Q: What does r2SCAN on HSE06 geometries give for the point defect Taᵢ in GaAs (charge +2, spin 3/2, about Td symmetry, nucleus: As with 4 Ga at 2.45 to 2.46 Å, 6.34 Å from the atom with the most spin, mean of 24 alike)?
A: The quadrupole coupling eQVzz/h of ⁷⁵As is 6.98 MHz and the net spin on the atom (in its Voronoi cell) is 0.004 electrons.

Q: What does r2SCAN on HSE06 geometries give for As replacing Si complexed with vanadium replacing Si in 4H-SiC in P6₃mc, no. 186 (4H polytype, charge 0, spin 1, on the hexagonal site of Si and the quasi-cubic site of Si, about Cs symmetry, nucleus: As with 4 C at 1.89 to 1.94 Å, part of the defect, 3.17 Å from the atom with the most spin)?
A: The quadrupole coupling eQVzz/h of ⁷⁵As is -27.8 MHz and the net spin on the atom (in its Voronoi cell) is 0.017 electrons.

Q: What does r2SCAN on HSE06 geometries give for the (As_N + B_Ga) complex in GaN (charge +1, spin 1/2, about Cs symmetry, nucleus: As with 1 B at 2.22 Å and 3 Ga at 2.30 to 2.31 Å, part of the defect and with the most spin)?
A: The quadrupole coupling eQVzz/h of ⁷⁵As is 212 MHz and the net spin on the atom (in its Voronoi cell) is 0.341 electrons.

Q: What does r2SCAN on HSE06 geometries give for As on Ge's site next to As on Ge's site in rutile GeO2 in P42/mnm (charge +1, spin 1/2, about C2v symmetry, nucleus: As with 6 O at 1.81 to 1.87 Å, part of the defect, 2.95 Å from the atom with the most spin) (remark: this charge is never the stable one)?
A: The quadrupole coupling eQVzz/h of ⁷⁵As is 37.5 MHz and the net spin on the atom (in its Voronoi cell) is 0.021 electrons.

Q: What does PBEsol on HSE06 geometries give for the (As_Si + Hf_Si) complex in quartz (SiO₂) in P3₂21, no. 154 (charge 0, spin 1/2, about C1 symmetry, nucleus: As with 4 O at 1.72 to 1.86 Å, part of the defect and with the most spin) (remark: this charge is never the stable one)?
A: The quadrupole coupling eQVzz/h of ⁷⁵As is -92.8 MHz and the net spin on the atom (in its Voronoi cell) is 0.402 electrons.

Task: estimate the PBEsol on HSE06 geometries result for the (As_Ge + V_Ge) complex in Ge (at the measured lattice, charge -2, spin 1/2, about Cs symmetry, nucleus: As with 3 Ge at 2.47 to 2.48 Å, part of the defect, 3.52 Å from the atom with the most spin) (remark: probably depends on the cell's size; sensitive to the k-mesh).
Answer: quadrupole coupling eQVzz/h of ⁷⁵As -74.4 MHz and net spin on the atom (in its Voronoi cell) 0.007 electrons